Crystal  Symmetry  Case  Method  Remark  Result
m-hafnium dioxide  -  Zr–F defect pair (Zr(Hf)–F(O)), charge 0, spin 1/2, on the O site with 3 Hf at a mean 2.08 Å, about C1 symmetry, nucleus: F with 2 Hf at 2.10 to 2.25 Å and 1 Zr at 2.22 Å, part of the defect, 2.22 Å from the atom with the most spin  hybrid DFT (HSE06)  -  spin-up minus spin-down electron count in the atom's Voronoi cell 0.052 electrons; p contribution to the site's PAW-sphere spin magnetisation 0.008 electrons
hexagonal La2O3  P-3m1  Al on La's site next to interstitial H, charge 0, spin 1/2, about C1 symmetry, nucleus: La with 7 O at 2.41 to 2.99 Å, 3.8 Å from the atom with the most spin  r²SCAN on HSE06 geometries  this charge is never the stable one; the cell is far too small for this state  spin-up minus spin-down electron count in the atom's Voronoi cell 0.122 electrons
w-aluminium nitride  -  vanadium substitutional on Al, charge -1, spin 3/2, about C1 symmetry, nucleus: V with 4 N at 2.06 to 2.11 Å, part of the defect and with the most spin  PBEsol on HSE06 geometries  -  spin-up minus spin-down electron count in the atom's Voronoi cell 2.400 electrons
4H-carborundum  No. 186  Si–O defect pair (Si(C)–O(C)), 4H polytype, charge +1, spin 1/2, on the hexagonal site of C and the quasi-cubic site of C, about Cs symmetry, nucleus: Si with 4 C at 1.88 to 1.89 Å, 2.94 Å from the atom with the most spin  r²SCAN on HSE06 geometries  this charge is never the stable one  spin-up minus spin-down electron count in the atom's Voronoi cell 0.025 electrons
baddeleyite (zirconium oxide)  -  Si–Hf defect pair (Si(Zr)–Hf(Zr)), charge -1, spin 1/2, about C1 symmetry, nucleus: Si with 3 O at 1.66 to 1.69 Å, part of the defect and with the most spin  PBEsol on HSE06 geometries  -  spin-up minus spin-down electron count in the atom's Voronoi cell 0.563 electrons
ordered Hf0.5Zr0.5O2  No. 7  W–F defect pair (W(Hf)–F(O)), polar orthorhombic phase, Hf and Zr in alternate (001) planes, charge +1, spin 1, on the O site with 2 Hf and 1 Zr at a mean 2.11 Å, about C1 symmetry, nucleus: Zr with 7 O at 2.03 to 2.29 Å, 3.38 Å from the atom with the most spin  PBEsol on HSE06 geometries  -  spin-up minus spin-down electron count in the atom's Voronoi cell 0.010 electrons
hafnon (hafnium orthosilicate)  -  Y–Si defect pair (Y(Hf)–Si(Hf)), charge 0, spin 1/2, about Cs symmetry, nucleus: Si with 5 O at 1.72 to 1.83 Å and 1 Si at 2.51 Å, part of the defect, 2.72 Å from the atom with the most spin  r²SCAN on HSE06 geometries  a lower, rearranged state exists  spin-up minus spin-down electron count in the atom's Voronoi cell -0.002 electrons
rutile titania  No. 136  Rh substitutional on Ti (Rh(Ti)), charge 0, spin 1/2, about C2h symmetry, nucleus: Rh with 6 O at 1.95 to 2.00 Å, part of the defect and with the most spin  r²SCAN on HSE06 geometries  -  spin-up minus spin-down electron count in the atom's Voronoi cell 0.594 electrons
zinc-blende InP  F-43m  Ga on P's site, charge 0, spin 1, about C3v symmetry, nucleus: Ga with 4 In at 2.54 to 2.69 Å, part of the defect and with the most spin  hybrid DFT (HSE06)  the ground state is unsure  spin-up minus spin-down electron count in the atom's Voronoi cell 0.632 electrons; net s-electron spin within the atom's projector augmented-wave sphere -0.001 electrons; p contribution to the site's PAW-sphere spin magnetisation 0.454 electrons; d-projected spin magnetization within the atom's PAW sphere 0.016 electrons
diamond cubic elemental silicon  -  Bi–Au defect pair (Bi(Si)–Au(Si)), charge +1, spin 3/2, about C3v symmetry, nucleus: Si with 3 Si at 2.34 Å and 1 Au at 2.41 Å, 2.41 Å from the atom with the most spin, mean of 3 alike  r²SCAN on HSE06 geometries  the ground state is unsure  spin-up minus spin-down electron count in the atom's Voronoi cell 0.271 electrons
cubic Y2O3  Ia-3  Fe on Y's site, charge 0, spin 5/2, on the Y site with 6 O at a mean 2.28 Å, about S6 symmetry, nucleus: Y with 6 O at 2.25 to 2.32 Å, 3.44 Å from the atom with the most spin, mean of 6 alike  DD-PBE0 on HSE06 geometries  -  spin-up minus spin-down electron count in the atom's Voronoi cell 0.001 electrons
rutile SnO2  P42/mnm  C on O's site, charge +3, spin 1/2, about C1 symmetry, nucleus: Sn with 6 O at 1.98 to 2.29 Å, 3.16 Å from the atom with the most spin  hybrid DFT (HSE06)  this charge is never the stable one; a lower, rearranged state exists  spin-up minus spin-down electron count in the atom's Voronoi cell 0.004 electrons; net s-electron spin within the atom's projector augmented-wave sphere 0.002 electrons; p contribution to the site's PAW-sphere spin magnetisation 0.002 electrons; d-projected spin magnetization within the atom's PAW sphere 0.002 electrons
corundum (aluminium oxide)  -  vacancy–Hf defect pair (V(Al)–Hf(Al)), charge 0, spin 1, about C1 symmetry, nucleus: Hf with 6 O at 1.90 to 2.25 Å, part of the defect, 3.48 Å from the atom with the most spin  PBEsol on HSE06 geometries  -  spin-up minus spin-down electron count in the atom's Voronoi cell 0.000 electrons
wurtzite gallium(III) nitride  No. 186  vacancy–Mn defect pair (V(Ga)–Mn(Ga)), charge 0, spin 5/2, about Cs symmetry, nucleus: Mn with 4 N at 1.72 to 1.98 Å, part of the defect and with the most spin  DD-PBE0 on HSE06 geometries  may be spin-contaminated  spin-up minus spin-down electron count in the atom's Voronoi cell 3.052 electrons
diamond-cubic germanium  No. 227  Cu at a substitutional site (Cu(Ge)), at the measured lattice, charge -2, spin 1/2, about Cs symmetry, nucleus: Ge with 4 Ge at 2.45 to 2.46 Å, 4.1 Å from the atom with the most spin, mean of 2 alike  DD-PBE0 on HSE06 geometries  probably depends on the cell's size; sensitive to the k-mesh  spin-up minus spin-down electron count in the atom's Voronoi cell 0.028 electrons
zinc-blende boron nitride  -  vacancy–C defect pair (V(B)–C(B)), charge +1, spin 3/2, about Cs symmetry, nucleus: B with 4 N at 1.53 to 1.57 Å, 3.08 Å from the atom with the most spin, mean of 2 alike  r²SCAN on HSE06 geometries  -  spin-up minus spin-down electron count in the atom's Voronoi cell -0.008 electrons